Simulation summary

According to PET-MAD-S 1.6 (machine-learned potential), CdPbSe2 [C2/m] has an E_f of -0.65 eV per atom. At the N12 level, Bi3CoRh4La2 [P-4m2] shows an E_f of -0.44 eV per atom. At the DFT-r2SCAN level, LaH3 [P6_3/mmc] shows an E_f of -0.69 eV per atom. According to r2SCAN+rVV10, Ni2Li [Imma] has an E_f of 0.09 eV per atom.